Simulation summary

Q: What does SevenNet-l3i5+D3(BJ) (machine-learned potential) give for Cd3F2Br4 in I4/mmm, tetragonal?
A: The G_VRH is 9.66 GPa, the isotropic Young's modulus in the Voigt–Reuss–Hill (VRH) scheme is 26.10 GPa, the C11 is 43.10 GPa, the C12 is 22.75 GPa, the C13 is 11.56 GPa and the C33 is 89.98 GPa.

Task: estimate the PBE result for PbSi2Ge3 in I-4m2, tetragonal.
Answer: G_VRH 34.52 GPa, isotropic Young's modulus in the Voigt–Reuss–Hill (VRH) scheme 86.01 GPa, C11 106.8 GPa, C12 27.64 GPa, C13 37.21 GPa and C33 90.21 GPa

Task: estimate the PBEsol+D3 result for SiSeS in I2_12_12_1, orthorhombic (remark: doubtful: it relaxed to a cell whose proportions differ from the given one's by over 8%).
Answer: G_VRH 20.79 GPa, isotropic Young's modulus in the Voigt–Reuss–Hill (VRH) scheme 50.94 GPa, Voigt-Reuss-Hill Poisson ratio ν_VRH 0.225, longitudinal sound velocity vl (polycrystalline) 4.161 km s⁻¹, polycrystalline transverse sound velocity 2.478 km s⁻¹ and elastic-constant Debye temperature TD 288.2 K

Task: estimate the PET-OMat-S+D3(BJ) (machine-learned potential) result for Sn3S4Se2 in Cm, monoclinic.
Answer: G_VRH 20.42 GPa, isotropic Young's modulus in the Voigt–Reuss–Hill (VRH) scheme 51.77 GPa and Voigt-Reuss-Hill Poisson ratio ν_VRH 0.268